r²SCAN ΔSCF gives an O atom (neighbours Ga at 1.89 Å (which has 4 O), Zn at 2.00 Å (2 O), Zn at 2.13 Å (4 O), In at 2.21 Å (5 O); 2.5 Å from the defect) at an O vacancy (charge 0; the missing O was bonded to 2 In and 1 Zn; nearest metals Zn at 1.6 Å, In at 1.9 Å, In at 2.5 Å, Ga at 3.0 Å and Ga at 3.5 Å) in amorphous InGaZnO4 of low density (4.75 g/cm³) (remark: not checked against measurements; a learned potential made the glass) an EB(O 1s) − ⟨EB(O 1s, defect-free film)⟩ of 0.19 eV. PBEsol ΔSCF on r²SCAN+rVV10 geometries predicts that an O atom (bonded to C and Hf; one of 3 alike) of intact adsorbed Hf(OMe)4 on amorphous SiO2 with a surface Si-CH3 density of 4.1 nm⁻² (areal coverage of 0.69 per square nanometer) (remark: not checked against measurements; one small patch, and a learned potential made the glass) has an O 1s CLS vs. the central O of C–O–Hf in gaseous Hf(OMe)4 of -0.46 eV.